{"formula": "barium tungsten oxide", "sg": "P21/c", "case": "Ta_W, site 4e, (x, y, z) = (0.01, 0.16, 0.42), μ limit with the lowest defect E_form", "xc": "r2SCAN with HSE06 band edges", "remark": "further charges may be stable", "defect formation energy with E_F halfway between the VBM and CBM [eV]": 0.47}
{"formula": "pyrochlore indium digermanate", "case": "Cl_O, 48f (0.42, 0.12, 0.12), growth conditions giving the lowest defect formation energy", "xc": "r2SCAN with HSE06 band edges", "remark": "further charges may be stable", "defect formation energy with E_F halfway between the VBM and CBM [eV]": 1.47}